Calculated properties

Within MACE-MPA-0 (machine-learned potential), rhombohedral MoCo3GeSi3 in R3, No. 146 is found to have a formation enthalpy of -0.40 eV/atom.
CsCl-type RuSi was studied in PBE, where its formation enthalpy equals -0.58 eV/atom. When RuSi (phase not stated) is measured, the formation enthalpy is -67 kJ/mol (298 K).
monoclinic InAl5P6 in Cm, No. 8 was studied in rSCAN (remark: doubtful: it includes the strain energy of another functional's geometry), where its formation enthalpy equals -0.69 eV/atom.
YInGaN3 in Imm2 was studied in PET-MAD-S 1.6 (machine-learned potential), where its formation enthalpy equals -0.64 eV/atom.
PbSrFeBiO6 in F-43m was studied in WC (remark: not the ground state; doubtful: it includes the strain energy of another functional's geometry), where its formation enthalpy equals -1.56 eV/atom.
Within revPBE+D3(BJ), Ba2Ge in Pnma (remark: doubtful: it includes the strain energy of another functional's geometry) is found to have a formation enthalpy of -0.53 eV/atom.
monoclinic Ge3Sc2Se3Te3 in C2/m, No. 12 was studied in r2SCAN (remark: doubtful: it includes the strain energy of another functional's geometry), where its formation enthalpy equals -0.70 eV/atom.
CsLuTi2O6 in Amm2 was studied in AM05 (remark: doubtful: it includes the strain energy of another functional's geometry), where its formation enthalpy equals -2.96 eV/atom.
Within PBE, Cu7Al2Ga2 in P-6m2 is found to have a formation enthalpy of -0.12 eV/atom.
BiGe2InTe5 in P3m1 was studied in LDA, where its formation enthalpy equals -0.16 eV/atom.
trigonal AlBiO4 in P3121, No. 152 was studied in MACE-MPA-0 (machine-learned potential), where its formation enthalpy equals -1.65 eV/atom.
Within PET-OMat-S (machine-learned potential), hexagonal LiNa2CuTe2 in P-6m2, No. 187 is found to have a formation enthalpy of -0.72 eV/atom.
Within PET-OMat-S (machine-learned potential), orthorhombic Ta3Ru2Al3 in Pmm2, No. 25 is found to have a formation enthalpy of -0.33 eV/atom.
Within SevenNet-l3i5 (machine-learned potential), ZrNbCN in R3m is found to have a formation enthalpy of -1.06 eV/atom.
monoclinic LiNbP3O10H in C2, No. 5 was studied in PBEsol, where its formation enthalpy equals -2.03 eV/atom.
tetragonal NaMn2InS4 in I-42m, No. 121 was studied in SevenNet-l3i5 (machine-learned potential), where its formation enthalpy equals -0.72 eV/atom.